DFT results

Pb replacing Si (site 1 of 9) in SnGe6Si9 (space group Pm) (sublattice concentration 1/18) was studied in r2SCAN, where its cell parameter a equals 6.878 Å, its cell parameter along the b axis equals 3.972 Å, its cell parameter along the c axis equals 13.13 Å, its average distance from the dopant site to its 4 nearest neighbors equals 2.605 Å and its volumetric strain based on volume per atom equals 2.391 %.

Within PBEsol, Co replacing Pt (4-fold site) in Pt2Si (space group P31m) (sublattice concentration 1/18) is found to have a cell parameter a of 6.465 Å, a cell parameter along the c axis of 3.573 Å, an average distance from the dopant site to its 4 nearest neighbors of 2.312 Å and a volumetric strain based on volume per atom of -1.268 %.

CdHg5STe5 (space group Cm) was studied in r2SCAN, where its cell parameter a equals 15.16 Å, its cell parameter along the b axis equals 4.583 Å and its cell parameter along the c axis equals 12.85 Å.

Ga5Al2N7 (space group R3m) was studied in HSE06, where its cell parameter a equals 3.154 Å and its cell parameter along the c axis equals 54.08 Å.

Within r2SCAN, Ti2RhPtGa2 (space group P-6m2) is found to have a cell parameter a of 4.389 Å and a cell parameter along the c axis of 5.344 Å.

SiGe (space group Cm) was studied in r2SCAN, where its cell parameter a equals 13.01 Å, its cell parameter along the b axis equals 3.922 Å and its cell parameter along the c axis equals 5.547 Å.

Within r2SCAN, MoWSi2Ge2 (space group Cmmm) is found to have a cell parameter a of 4.627 Å, a cell parameter along the b axis of 8.002 Å, a cell parameter along the c axis of 4.616 Å, a density of 9.351 g/cm³, an average nearest-neighbor distance ⟨dNN⟩ of 2.619 Å and an average distance between Mo and its 10 nearest neighbours of 2.666 Å.

In3GaSe4 (space group Cm) was studied in r2SCAN+D3(BJ), where its cell parameter a equals 7.925 Å, its cell parameter along the b axis equals 33.48 Å and its cell parameter along the c axis equals 3.952 Å.

Within r2SCAN, La5Pb3S (space group P63/mcm) is found to have a cell parameter a of 9.667 Å and a cell parameter along the c axis of 7.156 Å.

Rb2ZrCl2I4 (space group C2/m) was studied in r2SCAN, where its cell parameter a equals 13.07 Å, its cell parameter along the b axis equals 8.209 Å, its cell parameter along the c axis equals 6.590 Å, its density equals 4.000 g/cm³, its average nearest-neighbor distance ⟨dNN⟩ equals 2.869 Å and its conventional unit cell angle β equals 99.10 deg.

Ru5Co (space group R32) was studied in r2SCAN, where its cell parameter a equals 4.618 Å, its cell parameter along the c axis equals 12.64 Å, its density equals 12.04 g/cm³, its average nearest-neighbor distance ⟨dNN⟩ equals 2.605 Å and its minimum nearest-neighbour distance equals 2.603 Å.

Si replacing Al (site 1 of 2) in montebrasite (LiHAlPO5) (sublattice concentration 1/4) was studied in HSE06, where its cell parameter a equals 5.061 Å, its cell parameter along the b axis equals 5.220 Å, its cell parameter along the c axis equals 7.119 Å, its average distance from the dopant site to its 6 nearest neighbors equals 1.975 Å and its volumetric strain based on volume per atom equals 1.926 %.

O replacing N in Fe6Ga2N (space group P4/mmm) (sublattice concentration 1/4) was studied in r2SCAN, where its cell parameter a equals 3.768 Å, its cell parameter along the c axis equals 7.450 Å, its average distance from the dopant site to its 6 nearest neighbors equals 1.979 Å and its volumetric strain based on volume per atom equals 0.659 %.

CdSn2S3 (space group Imm2) was studied in rVV10, where its cell parameter a equals 4.131 Å, its cell parameter along the b axis equals 17.09 Å, its cell parameter along the c axis equals 4.271 Å, its density equals 4.912 g/cm³, its average nearest-neighbor distance ⟨dNN⟩ equals 2.688 Å and its average interlayer spacing equals 8.545 Å.

Co3CuAl4 (space group P2/m) was studied in r2SCAN, where its cell parameter a equals 4.062 Å, its cell parameter along the b axis equals 2.803 Å and its cell parameter along the c axis equals 8.414 Å.

Within r2SCAN, Ti substituting for Y (17-fold site) in Y3Ag3Ga8 (space group C2/m) (1 in 6) is found to have a cell parameter a of 13.48 Å, a cell parameter along the b axis of 9.515 Å, a cell parameter along the c axis of 4.241 Å, an average distance from the dopant site to its 17 nearest neighbors of 3.208 Å and a volumetric strain based on volume per atom of -1.799 %.

Within HSE06, Pt replacing vanadium in Ca3V2O8 (space group C2/m) (sublattice concentration 1/8) is found to have a cell parameter a of 9.926 Å, a cell parameter along the b axis of 5.572 Å, a cell parameter along the c axis of 6.794 Å, an average distance from the dopant site to its 4 nearest neighbors of 1.856 Å and a volumetric strain based on volume per atom of 0.637 %.

Ba replacing Rb in RbCuF3 (space group Cmmm) (sublattice concentration 1/6) was studied in r2SCAN, where its cell parameter a equals 8.186 Å, its cell parameter along the b axis equals 8.193 Å, its cell parameter along the c axis equals 4.092 Å, its average distance from the dopant site to its 12 nearest neighbors equals 2.816 Å and its volumetric strain based on volume per atom equals -1.732 %.

N substituting for C in Ti2RhC (space group R-3m) (1 in 7) was studied in r2SCAN, where its cell parameter a equals 2.983 Å, its cell parameter along the c axis equals 19.64 Å, its average distance from the dopant site to its 6 nearest neighbors equals 2.097 Å and its volumetric strain based on volume per atom equals -0.487 %.

Within r2SCAN, Ir3Si (space group I4/mcm) is found to have a cell parameter a of 5.244 Å, a cell parameter along the c axis of 7.979 Å, a density of 18.31 g/cm³, an average nearest-neighbor distance ⟨dNN⟩ of 2.468 Å and a minimum nearest-neighbour distance of 2.417 Å. Measurements on Ir3Si (I4/mcm) find a = 5.222, c = 7.954 Å (U3Si type) and a density of 18.511 g/cm³ (X-ray).

Within r2SCAN, Mg replacing Zn (site 2 of 2) in CdZn2S3 (space group P63mc) (sublattice concentration 1/16) is found to have a cell parameter a of 3.917 Å, a cell parameter along the c axis of 19.46 Å, an average distance from the dopant site to its 4 nearest neighbors of 2.442 Å and a volumetric strain based on volume per atom of 0.645 %.

Br replacing Se in Hg2Zn2S3Se (space group Cm) (sublattice concentration 1/4) was studied in r2SCAN, where its cell parameter a equals 15.11 Å, its cell parameter along the b axis equals 4.035 Å, its cell parameter along the c axis equals 7.080 Å, its average distance from the dopant site to its 4 nearest neighbors equals 2.813 Å and its volumetric strain based on volume per atom equals 2.242 %.

Within r2SCAN, CoPdNi3 (space group R3m) is found to have a cell parameter a of 2.550 Å, a cell parameter along the c axis of 30.91 Å, a density of 9.770 g/cm³, an average nearest-neighbor distance ⟨dNN⟩ of 2.470 Å and a minimum nearest-neighbour distance of 2.444 Å.

Within r2SCAN, Hf2Sn2S5Te3 (space group Cm) is found to have a cell parameter a of 13.70 Å, a cell parameter along the b axis of 7.402 Å and a cell parameter along the c axis of 7.831 Å.